Simulation summary

monoclinic hafnium(IV) oxide, Fe incorporated on the Hf sublattice (FeHf), charge +2, spin 3, about C1 symmetry, nucleus: O with 1 Fe at 1.85 Å and 2 Hf at 2.10 Å, 1.85 Å from the atom with the most spin | HSE (remark: a lower, rearranged state exists) | isotropic ¹⁷O hyperfine constant A_iso: -2.31 MHz | ¹⁷O axial hyperfine parameter b with A∥ = a + 2b: 3.31 MHz | C_Q(¹⁷O): -5.61 MHz | quadrupole asymmetry parameter: 0.15 | integrated spin magnetization in the atom's Voronoi volume: -0.013 electrons | site-projected net spin of s character (PAW sphere): 0.001 electrons
α-quartz SiO2 (P3221), Al on Si's site next to B on Si's site, charge -1, spin 1/2, about C1 symmetry, nucleus: O with 1 B at 1.53 Å and 1 Al at 1.84 Å, with the most spin | r²SCAN on HSE06 geometries (remark: HSE06, which gave the structure, may spread the hole too far; in a test radical the isotropic part was over 25% off the all-electron value) | isotropic ¹⁷O hyperfine constant A_iso: -97.8 MHz | ¹⁷O axial hyperfine parameter b with A∥ = a + 2b: -120 MHz